monoclinic tungsten trioxide-structured WO3 (−101)–Rh (111) interface
functional: r2SCAN+rVV10
spacing: 1.63 Å

orthorhombic perovskite-structured LaScO3 (010)–Ti (0001) interface
functional: r2SCAN+rVV10
spacing: 1.23 Å

Cu(001) on Al2O3(01−12) (corundum structure)
functional: r2SCAN+rVV10
spacing: 2.03 Å

rock salt-structured KBr (001)–Rh (111) interface
functional: r2SCAN+rVV10
spacing: 2.83 Å

bismite-structured Bi2O3 (−101)–Pd (111) interface
functional: r2SCAN+rVV10
spacing: 2.07 Å

orthorhombic perovskite-structured YAlO3 (100)–Ag (111) interface
functional: r2SCAN+rVV10
spacing: 2.28 Å

Sr-terminated orthorhombic perovskite-structured SrHfO3 (101)–TiN (001) interface
functional: r2SCAN+rVV10
spacing: 2.31 Å

rhombohedral perovskite-structured LaAlO3 (10−10)–Rh (111) interface
functional: r2SCAN+rVV10
spacing: 1.75 Å

Zr-terminated orthorhombic perovskite-structured SrZrO3 (101)–CuZn (110) interface
functional: r2SCAN+rVV10
spacing: 2.23 Å

ZrO2 (001) (tetragonal zirconia type)–In (101) interface
functional: r2SCAN+rVV10
spacing: 2.51 Å

scheelite-structured CaWO4 (001)–Rh (111) interface
functional: r2SCAN+rVV10
spacing: 1.97 Å

β-YF3-structured YF3 (111)–Pb (111) interface
functional: r2SCAN+rVV10
spacing: 2.50 Å

rhombohedral perovskite-structured LaAlO3 (11−20)–W (110) interface
functional: r2SCAN+rVV10
spacing: 2.16 Å

HfO2 (110) (polar orthorhombic hafnia type)–Ir (111) interface
functional: r2SCAN+rVV10
spacing: 2.09 Å

wolframite-structured MgWO4 (010)–Co (0001) interface
functional: r2SCAN+rVV10
spacing: 2.09 Å

Pd(001) on ZnTiO3(10−14) (ilmenite structure)
functional: r2SCAN+rVV10
spacing: 1.54 Å